Simulation summary

According to r²SCAN+rVV10, a free-standing (010) slab of monoclinic (P21/c) ZrO2 with 6 cation layers (27 Å² surface cell, 2 HF added to each of the top and bottom faces) (remark: not checked against measurements) has a surface energy (mean of both faces, relative to the crystal and free HF at 0 K) of -0.85 J m-2, a ΔE vs. bulk m-phase (P21/c) and free HF at 0 K of -236.2 meV per cation and a [E(slab + n HF) − E(bare slab) − n E(HF)]/n of -2.048 eV. At the r²SCAN on r²SCAN+rVV10 geometries level, polar o-HfO2 (110) (bulk Pmn2_1, free-standing slab, 5 cation layers) (indices based on a 3.4 × 5.1 × 3.8 Å unit cell, +3% in-plane biaxial strain, no adsorbates) (remark: not checked against measurements) shows a surface energy (mean of both faces, relative to the equally strained crystal) of 1.51 J m-2, an energy relative to the unstrained bulk monoclinic (P21/c) phase of 648.4 meV per cation, an energy of the equally strained parent crystal relative to the unstrained bulk monoclinic (P21/c) phase of 182.1 meV per cation and an absolute difference in E_vac between the top and bottom surfaces of 0.01 eV. At the r²SCAN+rVV10 level, a free-standing (111) slab of monoclinic (P21/c) Hf0.5Zr0.5O2 with 5 cation layers (layer-by-layer Hf/Zr alternation, 2 O-to-NH substitution(s) per surface in a 49 Å² cell) (remark: not checked against measurements) shows a surface energy (mean of both faces, relative to the crystal and free NH3 and H2O at 0 K) of 2.27 J m-2, an E_rel w.r.t. bulk monoclinic P21/c, NH3(g) and H2O(g) at 0 K of 695.2 meV per cation and a ΔE_rxn of the bare slab with NH3, evolving H2O, per O exchanged for NH (negative if exothermic) of 0.963 eV.